Simulation summary

compound; space group; expt.; theory; result
Ba2Zn7F18; P-1, No. 2; -; r²SCAN; "barium electric field gradient (Vzz) 2.35 ×10²¹ V/m²; η of the EFG at Ba 0.90; absolute value of eQV_zz/h at the barium nucleus 13.4 MHz; max. NQR freq. (Ba) 7.55 MHz"
La2MgPd4Ge3; P-4m2; -; r²SCAN; "n(Ge 4s) per atom summed over filled states 1.4; occupied Ge 4s band centre relative to EF -8.84 eV; n(Ge 4p) per atom summed over filled states 3.0; occupied Ge 4p band centre relative to EF -2.93 eV"
Ni2RhPt6; C2/m, No. 12; -; r²SCAN; maximum spin moment within an atomic sphere 1.23 Bohr magnetons
TlCmS2; R-3m, No. 166; -; HSE06; theoretical energy gap 2.3 eV
RbLi2PbF5; P4/mmm, No. 123; -; r²SCAN+SOC; SOC-corrected r2SCAN band gap 4.71 eV
GeO2; C2/c, No. 15; GeO2 (rutile, P42/mnm): optical gap 5.35 eV (direct-allowed transition); r²SCAN; theoretical smallest direct band-gap energy Eg,dir 4.50 eV
CdCo2F6; P-31m; -; r²SCAN+U; "n(Cd 4d) per atom summed over filled states 10; occupied Cd 4d band center relative to the valence band maximum -6.49 eV; n(Co 3d) per atom summed over filled states 7.1; occupied Co 3d band center relative to the valence band maximum -2.14 eV; n(F 2p) per atom summed over filled states 5.8; occupied F 2p band center relative to the valence band maximum -3.97 eV"
Ti2Ni9As; P4/mmm; -; r²SCAN; "elastic constant C11 311 GPa; elastic constant C12 159 GPa; elastic constant C13 162 GPa; elastic constant C33 298 GPa; elastic constant C44 116 GPa; elastic constant C66 124 GPa"
WFe2B; Cmcm; -; r²SCAN; "density of states at the Fermi level with spin-orbit coupling 0.42 per eV per atom; atomization energy per atom with SOC 5.92 eV atom⁻¹"
NbCuAl2; P4/mmm; -; r²SCAN; "shortest Cu–Al bond length 2.73 angstrom; shortest Nb–Al bond length 2.73 angstrom"
ZrMnNi4; F-43m, No. 216; -; r²SCAN; "mean Bader atomic volume of zirconium 13.0 Å³; mean Bader atomic volume of manganese 12.5 Å³; mean Bader atomic volume of nickel 12.8 Å³"
Y2AlGe3; Pnma, No. 62; band gap 0 eV (a metal, no gap); r²SCAN; theoretical energy gap 0.0 eV
Ag8SF6; R-3, No. 148; -; r²SCAN; "effective hole mass parallel to the ab plane 1.6 m_0; hole effective mass along [001] 1.6 m_0"
RhInGa; P-62m, No. 189; -; r²SCAN; "R(450 nm) 44 %; R(550 nm) 55 %; R(633 nm) 64 %; R(650 nm) 65 %"
Tl2Cu5Cm3S8; Cm, No. 8; -; r²SCAN; maximum spin moment within an atomic sphere 6.62 Bohr magnetons
Ca3SiN; Pm-3m, No. 221; -; r²SCAN; "C_abs/V of a small sphere in water (400–700 nm) 8.0 μm²/μm³; C_abs/V of a small sphere in water (700–1350 nm) 19 μm²/μm³"
LiPtH2F8; P-1, No. 2; -; r²SCAN+rVV10; "hole mass mh at 4° off the b-axis 13 m_0; hole effective mass at 11° from [101] 37 m_0"
CoNi5As; P4/mmm, No. 123; -; r²SCAN; "normalized volume derivative of the magnetic moment, (V/M)(dM/dV) 0.85; inverse volume compressibility 189 GPa"
K2LiGaBi2; Ibam, No. 72; -; r²SCAN+rVV10; "shortest Ga–Bi bond length 2.82 angstrom; shortest Li–Bi bond length 2.98 angstrom; shortest K–Bi bond length 3.51 angstrom"
VCoRuIr; Pmmm; -; r²SCAN; "real permittivity ε′ at 633 nm -7.0; imaginary part of the relative permittivity at 633 nm 49"
AgRhSe2; P63/mmc; -; r²SCAN; "B/G 4.40; speed of longitudinal sound waves 3.92 km s⁻¹; shear sound velocity 1.64 km s⁻¹; average elastic wave velocity vm 1.85 km s⁻¹; Debye temperature 196 K; minimum phonon thermal conductivity 0.50 W/(m K)"
SrCuPuSe4; P21/m; -; r²SCAN; "shortest Cu–Se bond length 2.35 angstrom; shortest Pu–Se bond length 2.86 angstrom; shortest Sr–Se bond length 3.07 angstrom"
CaFeAl9; P63/mmc; -; r²SCAN; "n(Fe 3d) per atom summed over filled states 7.3; occupied Fe 3d band centre relative to EF -1.59 eV; n(Al 3p) per atom summed over filled states 2.2; occupied Al 3p band centre relative to EF -3.68 eV"
CaCu3Ni4O12; Im-3, No. 204; -; r²SCAN+U; "normalized volume derivative of the magnetic moment, (V/M)(dM/dV) 2.49; inverse volume compressibility 192 GPa"
Ca2AgIn; P4/mmm, No. 123; -; r²SCAN; "R(450 nm) 49 %; R(550 nm) 42 %; R(633 nm) 57 %; R(650 nm) 58 %"
PdTaF6; C2/m, No. 12; -; r²SCAN+rVV10; atomic volume 15 Å3/atom
RbK3P2O7; C222_1, No. 20; -; r²SCAN shifted to the HSE06 gap; "direct-transition absorption onset at α = 1 × 10⁴ cm⁻¹ 7.00 eV; theoretical absorption onset relative to the band gap 1.06 eV; direct-transition absorption onset at α = 10 × 10⁴ cm⁻¹ 8.38 eV; direct contribution to the absorption coefficient at 589 nm 0.00 per μm; η_max of an ideal 0.5 μm thick solar cell (direct transitions only) 0.0 %"
Cs2Co(SO4)2·6H2O; P21/c; -; r²SCAN+U; net magnetic moment μ 0.1 μB per atom
Ca2Ru2Ge2C; C2/m; -; r²SCAN; worst-axis resistivity scaling figure of merit ρ0 × λ 67.5 ×10⁻¹⁶ Ω m²
BaAlPaO5; C2/c, No. 15; -; r²SCAN shifted to the HSE06 gap; "refractive index at 589 nm in a direction 16° from the a axis 1.83; n (E ∥ b, λ = 589 nm) 1.86; n at 589 nm along the indicatrix axis 39° from the crystallographic c axis 1.87"
Y4MgGa12; Im-3m; -; r²SCAN; "interband contribution to ε2 at 0.5 eV 119; interband contribution to ε2 at 0.75 eV 64; interband contribution to ε2 at 1 eV 51; interband contribution to ε2 at 1.25 eV 50; interband contribution to ε2 at 1.5 eV 37; interband contribution to ε2 at 2 eV 34"
Ta2WRu5B2; P4/mbm; -; r²SCAN; "density of states at the Fermi level with spin-orbit coupling 0.23 per eV per atom; atomization energy per atom with SOC 7.00 eV atom⁻¹"